According to GGA-PBE, the (001) surface plane of CdAl5 (P2/m, monoclinic) (7.2 Å slab) has a surface formation energy of 0.8 J/m^2.

According to MS2, a 2D sheet of 2H-TaS2 (P63/mmc, hexagonal) (1L nanosheet) has a DOS near E_F (about ±0.2 eV) of 0.741 states/eV per atom.

At the DFT-LDA level, BaPbZrSnO6 (Pmm2, orthorhombic) shows a m_h* (harmonic average over directions) of 0.687 mₑ.

As measured, SiO2 (quartz, P3121) has a mean surface energy of 0.78 J/m² (powder). At the GGA-PBE level, the (0001) surface plane of α-quartz SiO2 (P3221, trigonal) (7.4 Å slab) shows a surface formation energy of 2.2 J/m^2.

According to PBE+D3(BJ), TeSe11 (C2) has a V/N of 25 A^3/atom.

At the DFT-LDA level, Zr2NbWC4 (P-1, triclinic) shows a DOS near E_F (about ±0.4 eV) of 0.325 states/eV per atom.

According to GGA-PBEsol, the (110) surface plane of Ti3Nb2N5 (I4/mmm, tetragonal) (8.6 Å slab) has a DOS near E_F (about ±0.2 eV) of 0.416 states/eV per atom.

According to PBEsol0, In5AlN6 (P3m1, trigonal) has a calculated largest E_g near the Fermi energy of 1.719 eV and a calculated highest occupied to lowest unoccupied eigenvalue gap of 1.719 eV.

According to r2SCAN+D3(BJ), a 2D sheet of rhombohedral Sb2Te3 (1L nanosheet) has a valence band maximum below the vacuum level of 5.1 eV.

According to PBE0@PBE, the (10-10) surface plane of alpha-NaS (4.4 Å slab) has a valence band maximum below the vacuum level of 4.5 eV.

At the GGA-PBEsol level, the (11-20) surface plane of Co2GaAl2 (P3m1, trigonal) (8.0 Å slab) shows a DOS near E_F (about ±0.2 eV) of 0.871 states/eV per atom.

According to GGA-PBE, a P dopant on a Te site in KBiTe2 (R-3m, rhombohedral) (1-in-14 doping, with -0.8% equibiaxial strain parallel to (0001)) has a highest spin magnetic moment among all atomic sites of 0.094 μ_B.

According to PBE+D3(BJ), a 2D sheet of monoclinic InSe (thickness of 3 layers) has a mean nearest-neighbour distance of 2.690 Å, a thickness excluding van der Waals radii of 12.18 Å and an avg. interlayer spacing of 4.460 Å.

Measurements on ZrO2 (phase not stated) find an electron affinity of 2.5 eV. According to GGA-PBE, the (001) surface plane of monoclinic ZrO2 (P21/c, monoclinic) (5.3 Å slab) has a conduction band minimum below the vacuum level of 3.1 eV.

According to HSE03, the (010) surface plane of SnGe2Te3 (Cm, monoclinic) (4.2 Å slab) has a valence band maximum below the vacuum level of 4.5 eV.

According to DFT-LDA, the (110) surface plane of HfGeTe4 (Cmc21, orthorhombic) (11.5 Å slab) (remark: doubtful: it includes the strain energy of another functional's geometry) has a surface formation energy of 0.7 J/m^2.